Simulation summary

Calculations on an ordered monolayer of the phosphonic acid C11H26NO3P (R-PO(OH)2 → RPO3H* + H*, R = 11-aminoundecyl, H* on a surface anion) on uncoated GaN(10-10) substrate (molecular coverage 2.43 nm⁻², 2 per periodic cell) with r2SCAN+rVV10 on rev-vdW-DF2 geometries (remark: this kind of calculation missed its lab check; such changes were mostly too negative; protons moved, so the layer isn't quite the equation's product) yield a change in work function after coating, taken as the vacuum-level step with band bending neglected of 0.63 eV.